Q: What does r²SCAN on r²SCAN+rVV10 geometries give for a free-standing (-111) slab of monoclinic (P21/c) Hf0.5Zr0.5O2 with 6 cation layers (Hf and Zr in alternate planes, with 2 H2O taken up on each face, doped with 1 Si for Hf per 44 Å² cell, dopants in the outermost cation layer at the face with the higher vacuum level before doping) (remark: the same calculation in r2SCAN+rVV10 missed its lab check; includes a lasting rearrangement of the host)?
A: The segregation energy from the film's middle (negative if favorable) is -1.253 eV per Si.

Task: estimate the one-shot HSE06 on r²SCAN+rVV10 orbitals and geometries result for a free-standing (010) film of 6 cation layers cut from polar orthorhombic (Pca21) ZrO2 (polar axis c, 2×1 cell, bare, doped with 1 Si for Zr per 54 Å² cell, dopants in the outermost cation layer) (remark: the same calculation in r2SCAN+rVV10 missed its lab check).
Answer: segregation energy from the film's middle (negative if favorable) -1.208 eV per Si